Task: estimate the r2SCAN result for the (101) surface of Ge (P43212).
Answer: E_vac − E_VBM 5.13 eV
As measured, Ge (Fd-3m) has an ionisation energy of 4.8 eV (photoelectric threshold).

Q: What does r2SCAN give for AlLiC(10-10) surface (P63mc)?
A: The E_vac − E_VBM is 2.51 eV.